Simulation summary

Cs3OBr (P6_3/mmc, No. 194)
functional: r2SCAN+rVV10
shear modulus: 5 GPa
modulus of elasticity in tension: 14 GPa